Simulation summary

At the r²SCAN level, Ho6WO12 (R-3) shows a vib. free energy (50 K) of 61 meV atom⁻¹, a vib. free energy (100 K) of 59 meV atom⁻¹, a vib. free energy (200 K) of 48 meV atom⁻¹, a vib. free energy (298 K) of 29 meV atom⁻¹, a vib. free energy (600 K) of -65 meV atom⁻¹ and a vib. free energy (1000 K) of -246 meV atom⁻¹.

According to r2SCAN+rVV10, BiGa2Se4 (P4/nnc) has a vib. free energy (50 K) of 26 meV atom⁻¹, a vib. free energy (100 K) of 20 meV atom⁻¹, a vib. free energy (200 K) of -4 meV atom⁻¹, a vib. free energy (298 K) of -39 meV atom⁻¹, a vib. free energy (600 K) of -191 meV atom⁻¹ and a vib. free energy (1000 K) of -451 meV atom⁻¹.

According to r²SCAN, FeTaGe (Pnma, orthorhombic) has a vib. free energy (50 K) of 34 meV atom⁻¹, a vib. free energy (100 K) of 31 meV atom⁻¹, a vib. free energy (200 K) of 14 meV atom⁻¹, a vib. free energy (298 K) of -13 meV atom⁻¹, a vib. free energy (600 K) of -140 meV atom⁻¹ and a vib. free energy (1000 K) of -367 meV atom⁻¹.

According to r²SCAN, Ca4Bi2O9 (P-3c1) has a vib. free energy (50 K) of 58 meV atom⁻¹, a vib. free energy (100 K) of 57 meV atom⁻¹, a vib. free energy (200 K) of 47 meV atom⁻¹, a vib. free energy (298 K) of 29 meV atom⁻¹, a vib. free energy (600 K) of -63 meV atom⁻¹ and a vib. free energy (1000 K) of -242 meV atom⁻¹.